Computed values

| compound | symmetry | system | functional | remark | result |
|---|---|---|---|---|---|
| La2Sb | Pnma | (001) surface, 21.0 Å film | r2SCAN meta-GGA | - | surface energy per unit area 0.84 J/m² |
| Rb2AcLaS4 | P2/m | Sb substituting for S (next to 2 Ac, 1 La and 3 Rb), 1 in 16 | r2SCAN meta-GGA | doubtful | maximum site-projected spin moment 0.543 μB |
| tetragonal Ti<sub>5</sub>AlPb<sub>2</sub> | I4/mcm, no. 140 | (101) face, 11.6 Å film | DFT (PBEsol) | - | work function Φ 3.90 eV |
| tetragonal MoIr<sub>6</sub>Ga | P4/mmm, no. 123 | - | r2SCAN meta-GGA | - | mass per unit volume 19.15 g cm⁻³; mean distance to the closest neighbouring atom 2.702 angstrom; lattice constant a 5.455 angstrom; cell length c 3.843 angstrom; mean bond length at the Ir site for 12-fold coordination 2.724 angstrom |
| AlB2-type TaB2 | P6/mmm | Nb substituting for Ta, 1 in 8 | DFT (PBEsol) | - | substitution energy E<sub>sub</sub> -0.31 eV |
| hexagonal HfMo<sub>2</sub>N<sub>3</sub> | P6<sub>3</sub>22, no. 182 | (10-10) face, 4.3 Å film | HISS | - | calculated energy band gap 0.00 eV |
| K3NaCu2P2 | Pm | - | r2SCAN meta-GGA | - | lattice constant a 5.958 angstrom; b-axis length 5.511 angstrom; cell length c 6.195 angstrom |
| C-type Yb<sub>2</sub>Si<sub>2</sub>O<sub>7</sub> | - | nitrogen incorporated on the oxygen sublattice (site 1 of 3), 14.3% N | vdW-DF2 | - | density of states within about 0.4 eV of the Fermi energy 0.462 states/eV per atom |
| MnC2O6 | No. 148 | atomically thin sheet, 2-layer stack | HSE06 hybrid DFT | - | EA 5.66 eV |
| hexagonal HfZrAsP | P-6m2, no. 187 | sulfur incorporated on the phosphorus sublattice, 1 in 8 | DFT (PBEsol) | - | substitution energy E<sub>sub</sub> -0.23 eV |
| hexagonal Mg<sub>3</sub>Y<sub>2</sub>Cu | P6<sub>3</sub>/mmc, no. 194 | - | AM05 | - | density of states within about 0.4 eV of the Fermi energy 1.040 states/eV per atom |
| hexagonal Mg<sub>4</sub>Rh<sub>2</sub>SnGe | P-6m2, no. 187 | (11-20) face, 11.0 Å film | HSE06 hybrid DFT | - | density of states within about 0.2 eV of the Fermi energy 0.317 states/eV per atom |
| rhombohedral Mg<sub>4</sub>Au<sub>2</sub>In | R-3m, no. 166 | (10-11) face, 11.9 Å film | r²SCAN+SOC | - | density of states within about 0.2 eV of the Fermi energy 0.425 states/eV per atom |
| trigonal Cs<sub>2</sub>KI<sub>3</sub> | P-3m1, no. 164 | (11-20) face, 10.5 Å film | DFT-LDA | - | E<sub>vac</sub> − E<sub>VBM</sub> 5.11 eV |
| orthorhombic YIrGa | Pnma, no. 62 | (001) face, 15.4 Å film | r²SCAN+SOC | - | surface energy per unit area 1.59 J/m² |
| hexagonal ZrPdSi | P-62m, no. 189 | - | PET-OMat-S (machine-learned potential) | - | V/N 16.7 A^3/atom |
| Pt4GaSn | P4/mmm | (101) surface, 13.7 Å film | HSE06 hybrid DFT | doubtful: it includes the strain energy of another functional's geometry | surface energy per unit area 1.21 J/m² |
| monoclinic Ta<sub>3</sub>Mo<sub>3</sub>C<sub>4</sub>N<sub>2</sub> | P2, no. 3 | - | optB88-vdW | doubtful: it includes the strain energy of another functional's geometry | alloy formation enthalpy from the Pmm2 parent compounds TaMoN<sub>2</sub> and TaMoC<sub>2</sub> -107.0 meV/atom |
| BaMnCoP2 | I-4m2 | (100) surface, 7.6 Å film | optB88-vdW | - | calculated energy band gap 0.00 eV |
| InRhO<sub>3</sub> perovskite | - | (001) face, 7.9 Å film | HSE03 | doubtful: it includes the strain energy of another functional's geometry | surface energy per unit area 1.62 J/m² |
| Ag5InSn | C2/c | Al substituting for In, 1 in 4 | OFR2 | doubtful: it includes the strain energy of another functional's geometry | substitution energy E<sub>sub</sub> -0.02 eV |
| monoclinic In<sub>2</sub>Ga<sub>2</sub>Se<sub>5</sub>Te | Cm, no. 8 | two-dimensional structure, 1 layer | r²SCAN+D3(BJ) | - | cleavage energy E<sub>cl</sub> 0.30 J/m² |
| Y8As4PSe3 | R-3m | neutral Se-on-As antisite (site 2 of 2), 32-atom cell, from the pure elements | optPBE-vdW | doubtful: it includes the strain energy of another functional's geometry | ΔE<sub>f</sub> -0.37 eV |
| trigonal NbVP | P31m, no. 157 | molybdenum incorporated on the vanadium sublattice, 1 in 9 | PET-OMat-S (machine-learned potential) | - | substitution energy E<sub>sub</sub> 0.50 eV |